Relaxed structures from a DFT study of Ca on Hf's site next to interstitial Li in HfO2 (P21/c)

They can include metastable forms and reference structures, such as a clean host or a free molecule. Learned potentials proposed many of the starting structures, and made any amorphous part.

A periodic cell (CaHf47LiO96, charge -1), relaxed in HSE06:
145
Lattice="-4.2463 10.3485 -5.2284 4.2463 10.3485 5.2284 11.134 -5.1742 -5.2284" pbc="T T T"
Hf 7.776 7.556 -8.925
O 6.222 6.42 -7.961
O 6.687 3.909 -7.72
O 6.752 9.105 -7.732
O 8.53 1.711 -7.044
O 8.535 6.88 -7.049
O 3.419 6.835 -6.868
Hf 5.108 2.814 -6.754
Hf 5.074 7.958 -6.789
Hf -0.043 7.965 -6.726
Hf 7.316 0.226 -6.322
Hf 2.188 5.383 -6.284
Hf 7.338 5.39 -6.317
Hf 2.193 10.575 -6.312
Hf 7.34 10.556 -6.314
O 3.921 9.489 -6.053
O 9.057 -0.919 -6.024
O 3.914 4.265 -6
O 9.06 4.3 -6.019
O -1.218 9.477 -6.005
O 9.067 9.47 -6.026
O 10.901 -3.819 -5.361
O 5.767 1.344 -5.348
O 10.905 1.347 -5.332
O 0.627 6.524 -5.271
O 5.784 6.496 -5.338
O 10.904 6.512 -5.343
O 0.63 11.682 -5.341
O 5.765 11.676 -5.34
O 10.891 11.681 -5.338
O 6.253 3.847 -5.114
O 1.106 9.021 -5.076
O 6.236 9.013 -5.126
O 8.092 0.877 -4.439
O 8.1 6.061 -4.434
O -2.176 11.228 -4.424
O 2.95 11.222 -4.416
O 8.085 11.216 -4.428
O 2.912 5.993 -4.347
Hf 4.671 10.129 -4.158
Hf 9.766 15.321 -4.168
Hf 9.823 -0.21 -4.125
Hf 4.67 4.964 -4.141
Hf 9.805 4.962 -4.137
Hf -0.457 10.136 -4.13
Hf 9.799 10.128 -4.141
Hf 6.903 2.373 -3.708
Hf 12.026 2.376 -3.692
Hf 1.769 7.549 -3.682
Hf 6.898 7.545 -3.709
Hf 12.034 7.564 -3.696
Hf 1.778 12.724 -3.696
Hf 6.894 12.716 -3.699
Hf 12.019 12.73 -3.696
O 8.732 -1.743 -3.46
O 3.505 3.442 -3.418
O 8.613 3.475 -3.406
O -1.639 8.639 -3.406
O 3.496 8.628 -3.424
O 8.617 8.635 -3.41
O -1.624 13.801 -3.422
O 3.492 13.801 -3.406
O 8.614 13.813 -3.416
O 5.326 1.297 -2.748
O 10.451 1.257 -2.717
O 0.193 6.434 -2.698
O 5.317 6.441 -2.732
O 10.489 6.433 -2.741
O 0.207 11.605 -2.725
O 5.322 11.593 -2.732
O 10.455 11.601 -2.728
O 5.141 16.658 -2.571
O 0.722 3.943 -2.526
O 5.802 3.935 -2.503
O 10.924 3.908 -2.501
O 0.672 9.099 -2.48
O 5.808 9.092 -2.51
O 10.945 9.094 -2.527
O 5.835 14.228 -2.501
O 0.681 14.268 -2.499
O 5.66 -1.161 -2.421
O 2.508 1.718 -1.815
O 7.638 1.708 -1.823
O 12.772 1.707 -1.816
O 2.507 6.925 -1.782
O 7.632 6.877 -1.824
O 7.654 12.038 -1.823
O 2.51 12.072 -1.796
O 2.448 17.278 -1.782
O 12.761 6.971 -1.75
Hf -0.783 2.814 -1.593
Hf 4.237 2.803 -1.533
Hf 9.349 2.803 -1.52
Hf -0.896 7.978 -1.517
Hf 4.243 7.979 -1.531
Hf 9.364 7.961 -1.516
Hf -0.891 13.148 -1.53
Hf 4.238 13.153 -1.531
Hf 1.336 0.211 -1.076
Hf 1.348 5.41 -1.08
Hf 6.463 5.386 -1.084
Hf 11.566 5.383 -1.068
Hf 1.333 10.567 -1.078
Hf 6.465 10.553 -1.095
Hf 1.327 15.738 -1.083
O 3.06 4.315 -0.814
O 8.144 4.263 -0.784
O 13.307 4.284 -0.836
O 8.148 9.439 -0.788
O 3.059 9.492 -0.807
O 3.056 14.668 -0.806
O 9.92 6.424 -0.179
O 4.88 6.504 -0.12
O 4.899 11.672 -0.121
Li 12.497 7.924 -0.026
O 10.495 9.054 0.027
O 5.36 3.835 0.115
O 10.495 3.831 0.112
O 0.261 3.855 0.082
O 0.243 9.026 0.124
O 5.36 9.01 0.108
O 0.247 14.19 0.112
O 5.349 14.177 0.113
O 0.236 19.37 0.109
O 12.377 6.062 0.711
O 2.072 6.041 0.81
O 7.174 6.028 0.815
O 2.075 11.219 0.829
O 7.212 11.21 0.797
O 2.067 16.395 0.811
Hf 3.796 4.957 1.084
Hf 8.923 4.972 1.103
Hf 3.796 10.129 1.079
Hf 8.931 10.114 1.084
Hf 3.799 15.332 1.08
Hf 6.016 7.543 1.526
Hf 6.05 12.714 1.505
Ca 10.966 7.534 1.693
O 2.619 8.622 1.796
O 7.728 8.608 1.804
O 2.639 13.808 1.801
O 4.432 6.422 2.494
O 4.455 11.618 2.483
O 4.917 9.107 2.72
Hf 3.358 7.97 3.695

A periodic cell (CaHf47LiO96, charge -1), relaxed in DD-r2SCAN (22% exact exchange):
145
Lattice="-4.2408 10.328 -5.2028 4.2408 10.328 5.2028 11.0645 -5.164 -5.2028" pbc="T T T"
Hf 7.71 7.544 -8.883
O 6.162 6.406 -7.916
O 6.639 3.904 -7.688
O 6.7 9.089 -7.699
O 8.456 1.727 -6.994
O 8.459 6.886 -6.996
O 3.362 6.848 -6.808
Hf 5.03 7.941 -6.754
Hf 5.065 2.806 -6.721
Hf -0.06 7.947 -6.692
Hf 7.261 0.225 -6.293
Hf 2.156 5.368 -6.252
Hf 7.282 5.376 -6.287
Hf 7.285 10.533 -6.283
Hf 2.163 10.551 -6.281
O 9.002 -0.905 -6.007
O 3.891 4.279 -5.99
O 9.013 4.311 -6.009
O -1.215 9.479 -5.994
O 3.9 9.492 -6.038
O 9.02 9.472 -6.015
O 10.827 -3.811 -5.329
O 5.717 1.341 -5.317
O 10.829 1.344 -5.302
O 5.733 6.484 -5.307
O 10.829 6.5 -5.312
O 0.606 11.66 -5.31
O 5.716 11.655 -5.309
O 10.816 11.66 -5.308
O 0.602 6.513 -5.242
O 6.213 3.837 -5.095
O 1.092 9.001 -5.057
O 6.197 8.993 -5.105
O 8.028 0.86 -4.402
O 8.033 6.028 -4.394
O -2.193 11.185 -4.384
O 2.908 11.179 -4.375
O 8.019 11.174 -4.388
O 2.869 5.957 -4.304
Hf 9.763 -0.208 -4.103
Hf 4.636 4.958 -4.119
Hf 9.747 4.956 -4.117
Hf -0.466 10.119 -4.109
Hf 4.637 10.112 -4.135
Hf 9.741 10.111 -4.121
Hf 9.71 15.296 -4.147
Hf 6.856 2.373 -3.69
Hf 11.955 2.373 -3.675
Hf 1.749 7.537 -3.666
Hf 6.852 7.533 -3.691
Hf 11.963 7.551 -3.68
Hf 1.756 12.702 -3.678
Hf 6.849 12.694 -3.681
Hf 11.949 12.708 -3.68
O 8.687 -1.754 -3.454
O 3.493 3.413 -3.421
O 8.576 3.448 -3.407
O -1.626 8.601 -3.408
O 3.484 8.589 -3.425
O 8.58 8.597 -3.412
O -1.612 13.754 -3.424
O 3.479 13.753 -3.406
O 8.576 13.767 -3.417
O 5.287 1.293 -2.729
O 10.387 1.253 -2.699
O 0.178 6.417 -2.68
O 5.277 6.426 -2.713
O 10.423 6.419 -2.722
O 0.192 11.58 -2.706
O 5.283 11.569 -2.713
O 10.389 11.578 -2.71
O 5.103 16.622 -2.555
O 0.715 3.935 -2.517
O 5.773 3.929 -2.496
O 10.87 3.903 -2.493
O 0.668 9.082 -2.473
O 5.778 9.076 -2.502
O 10.89 9.08 -2.519
O 0.677 14.241 -2.493
O 5.804 14.202 -2.492
O 5.631 -1.155 -2.413
O 2.476 1.736 -1.787
O 7.582 1.725 -1.796
O 12.691 1.724 -1.789
O 2.474 6.932 -1.755
O 7.575 6.883 -1.797
O 7.597 12.034 -1.795
O 2.477 12.069 -1.769
O 2.418 17.264 -1.755
O 12.683 6.97 -1.73
Hf -0.785 2.804 -1.583
Hf 4.214 2.794 -1.526
Hf 9.301 2.795 -1.513
Hf 9.316 7.942 -1.508
Hf -0.894 7.959 -1.51
Hf 4.219 7.959 -1.522
Hf -0.89 13.119 -1.523
Hf 4.214 13.123 -1.522
Hf 1.324 0.207 -1.072
Hf 1.336 5.396 -1.076
Hf 6.426 5.373 -1.079
Hf 11.507 5.37 -1.063
Hf 1.322 10.542 -1.074
Hf 6.429 10.529 -1.09
Hf 1.317 15.704 -1.079
O 13.256 4.298 -0.852
O 3.058 4.327 -0.829
O 8.115 4.274 -0.798
O 8.123 9.441 -0.803
O 3.057 9.494 -0.822
O 3.052 14.657 -0.819
O 9.867 6.414 -0.172
O 4.849 6.493 -0.113
O 4.869 11.651 -0.115
Li 12.411 7.928 -0.035
O 10.454 9.032 0.025
O 0.264 3.845 0.078
O 5.339 3.825 0.109
O 10.45 3.822 0.107
O 0.249 9.006 0.118
O 5.342 8.99 0.103
O 5.328 14.147 0.109
O 0.252 14.159 0.105
O 0.242 19.329 0.103
O 12.308 6.035 0.722
O 2.05 6.007 0.823
O 7.126 5.994 0.829
O 2.054 11.176 0.841
O 7.165 11.165 0.813
O 2.044 16.341 0.825
Hf 3.781 4.95 1.079
Hf 8.883 4.964 1.098
Hf 3.782 10.111 1.074
Hf 8.895 10.096 1.081
Hf 3.784 15.303 1.077
Hf 5.99 7.531 1.519
Hf 6.023 12.69 1.498
Ca 10.917 7.518 1.685
O 2.626 8.583 1.768
O 7.712 8.569 1.777
O 2.644 13.761 1.776
O 4.412 6.406 2.487
O 4.436 11.59 2.476
O 4.908 9.09 2.701
Hf 3.354 7.951 3.677

A periodic cell (CaHf47LiO96, charge -1), relaxed in r2SCAN:
145
Lattice="-4.2421 10.3633 -5.2226 4.2421 10.3633 5.2226 11.0983 -5.1817 -5.2226" pbc="T T T"
Hf 7.74 7.565 -8.918
O 6.185 6.428 -7.949
O 6.669 3.918 -7.715
O 6.732 9.121 -7.726
O 8.488 1.734 -7.018
O 8.491 6.91 -7.02
O 3.383 6.869 -6.835
Hf 5.053 7.973 -6.778
Hf 5.089 2.821 -6.746
Hf -0.048 7.979 -6.714
Hf 7.286 0.232 -6.32
Hf 2.169 5.391 -6.277
Hf 7.307 5.399 -6.313
Hf 2.177 10.593 -6.306
Hf 7.31 10.574 -6.309
O 3.915 9.523 -6.062
O 9.034 -0.904 -6.034
O 3.908 4.293 -6.014
O 9.041 4.326 -6.033
O -1.211 9.512 -6.019
O 9.048 9.504 -6.04
O 10.857 -3.823 -5.352
O 5.735 1.346 -5.34
O 10.859 1.351 -5.324
O 0.609 6.536 -5.263
O 5.751 6.506 -5.33
O 10.859 6.524 -5.334
O 0.612 11.701 -5.333
O 5.733 11.695 -5.331
O 10.846 11.7 -5.33
O 6.239 3.849 -5.112
O 1.106 9.031 -5.074
O 6.222 9.022 -5.123
O 8.055 0.862 -4.417
O 8.06 6.048 -4.408
O -2.189 11.223 -4.398
O 2.924 11.218 -4.39
O 8.046 11.212 -4.403
O 2.886 5.98 -4.32
Hf 9.738 15.344 -4.162
Hf 9.795 -0.213 -4.117
Hf 4.655 4.97 -4.133
Hf 9.778 4.967 -4.13
Hf -0.458 10.149 -4.123
Hf 4.656 10.142 -4.149
Hf 9.771 10.141 -4.135
Hf 6.877 2.375 -3.707
Hf 11.987 2.377 -3.69
Hf 1.758 7.558 -3.68
Hf 6.872 7.553 -3.708
Hf 11.995 7.571 -3.696
Hf 1.765 12.741 -3.694
Hf 6.868 12.733 -3.697
Hf 11.98 12.748 -3.696
O 8.708 -1.758 -3.467
O 3.504 3.425 -3.436
O 8.599 3.46 -3.422
O -1.626 8.63 -3.423
O 3.495 8.619 -3.44
O 8.603 8.626 -3.427
O -1.612 13.801 -3.439
O 3.491 13.8 -3.421
O 8.599 13.813 -3.432
O 5.3 1.296 -2.742
O 10.411 1.256 -2.711
O 0.179 6.439 -2.692
O 5.29 6.448 -2.725
O 10.448 6.44 -2.734
O 0.193 11.619 -2.719
O 5.295 11.608 -2.726
O 10.414 11.617 -2.723
O 5.113 16.677 -2.565
O 0.725 3.95 -2.525
O 5.793 3.943 -2.503
O 10.903 3.916 -2.501
O 0.678 9.113 -2.481
O 5.799 9.108 -2.51
O 10.923 9.111 -2.526
O 0.686 14.29 -2.5
O 5.826 14.251 -2.5
O 5.652 -1.161 -2.42
O 2.487 1.742 -1.792
O 7.604 1.73 -1.802
O 12.725 1.73 -1.794
O 7.597 6.907 -1.801
O 2.486 6.955 -1.76
O 2.488 12.109 -1.774
O 7.62 12.075 -1.8
O 2.429 17.323 -1.76
O 12.717 6.993 -1.736
Hf -0.781 2.818 -1.587
Hf 4.227 2.808 -1.53
Hf 9.327 2.809 -1.517
Hf -0.892 7.991 -1.513
Hf 4.233 7.991 -1.526
Hf 9.341 7.973 -1.512
Hf -0.888 13.169 -1.527
Hf 4.228 13.173 -1.527
Hf 1.327 0.212 -1.078
Hf 1.339 5.419 -1.081
Hf 6.44 5.396 -1.085
Hf 11.534 5.393 -1.069
Hf 1.326 10.583 -1.079
Hf 6.445 10.57 -1.096
Hf 1.32 15.762 -1.084
O 13.285 4.312 -0.858
O 3.064 4.341 -0.834
O 8.132 4.288 -0.803
O 3.063 9.526 -0.826
O 8.141 9.473 -0.808
O 3.059 14.708 -0.824
O 9.886 6.437 -0.173
O 4.857 6.516 -0.116
O 4.877 11.691 -0.117
Li 12.43 7.964 -0.043
O 10.483 9.061 0.028
O 5.355 3.837 0.112
O 10.477 3.835 0.109
O 0.269 3.858 0.081
O 0.253 9.036 0.121
O 5.358 9.02 0.105
O 0.256 14.207 0.108
O 5.345 14.194 0.111
O 0.245 19.395 0.105
O 12.335 6.055 0.726
O 2.055 6.028 0.828
O 7.144 6.015 0.834
O 2.06 11.215 0.845
O 7.182 11.203 0.818
O 2.05 16.397 0.831
Hf 3.79 4.962 1.085
Hf 8.903 4.976 1.104
Hf 3.791 10.141 1.08
Hf 8.915 10.126 1.085
Hf 3.792 15.35 1.083
Hf 6 7.551 1.523
Hf 6.033 12.728 1.502
Ca 10.934 7.538 1.693
O 2.628 8.613 1.773
O 7.727 8.598 1.781
O 2.645 13.808 1.781
O 4.415 6.428 2.495
O 4.438 11.629 2.483
O 4.919 9.122 2.713
Hf 3.359 7.983 3.693
